Simulation summary

Rh3SnB (I4/mcm) by r²SCAN → Drude plasma frequency 2.18 eV, Fermi velocity vF (rms) 3.21 ×10⁵ m/s, product of resistivity and mean free path 35.5 ×10⁻¹⁶ Ω m², ωp,min 1.68 eV, maximum plasma frequency 2.39 eV, resistivity–mean free path product along the best axis 30.6 ×10⁻¹⁶ Ω m²
IrAlFeO6 (#163) by r²SCAN+U → ρλ product along the least favorable axis 409 ×10⁻¹⁶ Ω m², transport spin polarization 58 %
GaZn5Y6 (#65) by r²SCAN → average partial charge on yttrium by Bader partitioning 1.49 e, average partial charge on zinc by Bader partitioning -1.43 e, average partial charge on gallium by Bader partitioning -1.77 e
Sn3In2Mg3 (#71) by r²SCAN → bulk modulus 48 GPa
Ga2Ba3Ge2 (#12) by r²SCAN → 5p-projected electron count per Ba site in the occupied bands 6.0, band center ε_5p − EF of occupied Ba states -13.88 eV, 4s-projected electron count per Ga site in the occupied bands 1.3, band center ε_4s − EF of occupied Ga states -6.13 eV, 4p-projected electron count per Ga site in the occupied bands 2.5, band center ε_4p − EF of occupied Ga states -2.29 eV
BaBeH4 (P42/nmc) by r²SCAN → average partial charge on barium by Bader partitioning 1.54 e, average partial charge on beryllium by Bader partitioning 1.61 e, average partial charge on hydrogen by Bader partitioning -0.79 e
M6C-type Fe3W3C by r²SCAN → Fermi-level DOS including spin-orbit effects 0.69 per eV per atom, cohesive energy Ec including the spin-orbit interaction 6.27 eV/atom
CoMgBO4 (#62) by r²SCAN+U → elastic constant C44 164 GPa, elastic constant C55 120 GPa, elastic constant C66 93.7 GPa
NiSm2BaO5 (#71) by HSE (remark: 4f moments left out) → maximum absolute site-projected moment within Ni spheres 1.64 μB
Ca3ZrRh4 (P4/mmm) by r²SCAN → heat of formation -0.50 eV/atom
C22H30Cl4N8Pd (P-1) by r²SCAN+rVV10 → energy above the convex hull 232 meV atom⁻¹, E_coh 4.56 eV/atom, mass density 1.67 g/cm^3
CrInTl2Cl6 (#148) by r²SCAN+U+rVV10 shifted to the HSE06 gap → static index of refraction (electronic only) 2.20, high-frequency dielectric constant 4.82, refractive index at 589 nm 2.49, static electronic birefringence 0.037, birefringence (λ = 589 nm) 0.120, absorption threshold for vertical transitions at α = 1 μm⁻¹ 2.39 eV